First-principles data

[GGA-PBEsol] ordered Ba0.5Sr0.5ZrO3 in Fm-3m, cubic: hole effective mass (harmonic mean over directions) = 1.185 m_e
[PET-OMAD-S (machine-learned potential)] tantalum titanium carbide (TaTiC2) in P4/mmm, tetragonal: heat of formation = -0.89 eV/atom
[PET-OMat-S (machine-learned potential)] gallium aluminum arsenide (Ga2AlAs3) in Imm2, orthorhombic, under biaxial strain of +1.5% in the (001) plane (remark: without LO-TO splitting): highest-frequency Γ mode without LO–TO splitting = 337 cm⁻¹
[r2SCAN meta-GGA] InAlN2 in Pna21: calculated lowest direct bandgap = 2.069 eV [measured: Al0.5In0.5N (alloy, wurtzite, P63mc): optical gap = 2.56 eV (film, sputtered on sapphire, degenerate n-type 10^20-10^21 cm-3, Burstein-Moss shifted)]
[r2SCAN+rVV10] CrNbO4 in I-4m2: net magnetic moment μ = 0.50 μB per atom
[GGA-PBE] InBP2 in R3m, rhombohedral: cell volume per atom = 18.5 Å³/atom
[PBE+D3(BJ)] copper gallium bromide (CuGaBr4) in C2/m, monoclinic (remark: doubtful): hole effective mass (harmonic mean over directions) = 1.519 m_e
[DFT-LDA] L10 PtPd, under biaxial strain of -0.75% in the (001) plane: DOS near EF (about ±0.2 eV) = 1.918 states/eV per atom, average Fermi velocity = 3.266 10⁵ m/s
[DFT-LDA] cobalt cadmium oxide (CoCd3O4) in Pm, monoclinic (remark: doubtful): DOS near EF (about ±0.4 eV) = 0.440 states/eV per atom
[r2SCAN meta-GGA] GeSi2O6 in C2, -1% biaxial strain in the (001) plane (remark: doubtful): hole effective mass (harmonic mean over directions) = 3.432 m_e
[r2SCAN+rVV10] molybdenum vanadium tin selenide (MoVSn2Se8) in P2/m, monoclinic, 2 GPa: DOS near EF (about ±0.4 eV) = 0.521 states/eV per atom
[GGA-PBEsol] ordered InP0.75As0.25 in Cm, monoclinic (remark: without LO-TO splitting): highest-frequency Γ mode without LO–TO splitting = 325 cm⁻¹
[GLLB-SC] double perovskite Cs2CuBiCl6, 8 GPa: hole effective mass (harmonic mean over directions) = 0.390 m_e
[GGA-PBEsol] In4Ga2P3Sb3 in Cm, monoclinic: distance from gallium to the closest atom in its first coordination shell = 2.389 angstrom, maximum distance from Ga to its first-shell neighbors = 2.673 angstrom
[rev-vdW-DF2] In4C2Ge in R3m, rhombohedral, 2 GPa: DOS near EF (about ±0.2 eV) = 0.336 states/eV per atom
[GGA-PBE] Cs2HF in R-3m, rhombohedral, uniaxial [0001] strain of +2.4%: E_strain = 0.903 meV/atom, axial stress under uniaxial loading (tensile positive) = 0.448 GPa
[PBE+D3(BJ)] InNbP2I2 in P2/m, at 1.5 GPa: unit-cell parameter a = 5.973 angstrom, length of lattice vector b = 3.713 angstrom, lattice constant c = 6.879 angstrom, ρ = 5.829 g/cm³, average distance from each atom to its closest neighbor = 2.600 angstrom, distance from niobium to the closest atom in its first coordination shell = 2.439 angstrom
[GGA-PBE] vanadium tungsten molybdenum sulfide (VW2MoS8) in P3m1, trigonal, 2 GPa: DOS near EF (about ±0.4 eV) = 0.159 states/eV per atom, spin polarisation in the vicinity of the Fermi level = -20.64 %, largest single-site spin moment (m_max) = 0.776 μB
[HSE06@PBE] InAl3O6 in Cm: calculated lowest direct bandgap = 5.296 eV
[GGA-PBE] ordered Zr0.25Ti0.75Si2 in Pmm2, orthorhombic (remark: doubtful: it includes the strain energy of another functional's geometry): heat of formation = -0.57 eV/atom
[PET-OMat-S (machine-learned potential)] scandium nickel tin telluride (Sc2Ni2SnTe) in R3m, rhombohedral: K0 = 88 GPa
[SevenNet-l3i5 (machine-learned potential)] TiSiO4 in Cmmm, orthorhombic, same cell size and shape as GeSiO4: polycrystalline shear modulus in the Voigt-Reuss-Hill approximation = 125.7 GPa, Hill-averaged Young's modulus = 331.8 GPa, Voigt-Reuss-Hill Poisson ratio ν_VRH = 0.320, longitudinal acoustic velocity (polycrystalline average) = 10.38 km s⁻¹, transverse acoustic velocity vT in polycrystalline form = 5.339 km s⁻¹, Debye temperature ΘD from the average sound velocity = 862.7 K
[DFT-LDA] beta-SiBr4, uniaxial [001] strain of -1.5%: average electron effective mass = 0.65 m_e
[GGA-PBEsol] thallium gallium phosphide (TlGaP2) in R3m, rhombohedral: heat of formation = -0.04 eV/atom